Simulation summary

MS0 run on Hf₂CSb (P6₃/mmc, no. 194), neutral Hf_Sb center, calculated in a cell of 32 atoms finished: mean density of states in a window of roughly ±0.4 eV centred on E_F = 0.513 states/eV per atom
vdW-DF-cx run on ZrHfSe₂Te₂ (Pm, no. 6) finished: mean density of states in a window of roughly ±0.4 eV centred on E_F = 0.206 states/eV per atom
DFT (r2SCAN) run on Pt3Cu2Al3 (P4mm), neutral Cu-on-Al antisite (next to 6 Al, 4 Cu and 2 Pt), 32-atom cell finished: mean density of states in a window of roughly ±0.4 eV centred on E_F = 0.331 states/eV per atom
HISS run on HfZr5In6 (Immm), Nb substituting for Zr (site 3 of 3), 1 in 15 finished: mean density of states in a window of roughly ±0.4 eV centred on E_F = 0.437 states/eV per atom
EV93 run on BiHf₂Sc₂As (Imma, no. 74) finished: mean density of states in a window of roughly ±0.4 eV centred on E_F = 0.788 states/eV per atom
DFT (r2SCAN) run on hexagonal Pt₃Zr, Hf_Zr center (site 2 of 2), sublattice concentration 1/8 finished: mean density of states in a window of roughly ±0.4 eV centred on E_F = 0.188 states/eV per atom
DFT-PBEsol run on Pt₂IrTi (P4/mmm, no. 123) finished: mean density of states in a window of roughly ±0.4 eV centred on E_F = 0.503 states/eV per atom
DFT (r2SCAN) run on IrLi₂Cl₆ (R3̄, no. 148), S_Cl center, doped with 4.17% sulfur (remark: doubtful) finished: mean density of states in a window of roughly ±0.4 eV centred on E_F = 0.365 states/eV per atom, DOS spin polarization near E_F = -51.75 %, total magnetization of the cell = 1 μ_B, maximum site-projected spin moment = 0.650 μ_B
HISS run on Au₁₃Pd₃ (Amm2, no. 38) finished: mean density of states in a window of roughly ±0.4 eV centred on E_F = 0.205 states/eV per atom
hybrid DFT (HSE06) run on Sn₃Pt₂MgSr₂ (Cm, no. 8), Bi_Sn center (site 3 of 3), sublattice concentration 1/12 finished: mean density of states in a window of roughly ±0.4 eV centred on E_F = 0.323 states/eV per atom
optPBE-vdW run on Cu₈BaP₄ (P1̄, no. 2), Au_Cu center (11-fold site), sublattice concentration 1/16 finished: mean density of states in a window of roughly ±0.4 eV centred on E_F = 0.327 states/eV per atom
hybrid DFT (HSE06) run on Ta₄BaLi₃O₁₂ (Im3̄, no. 204) (remark: doubtful: the average over energy may be far from the value at the Fermi level itself, and can even change the other way) finished: mean density of states in a window of roughly ±0.4 eV centred on E_F = 0.123 states/eV per atom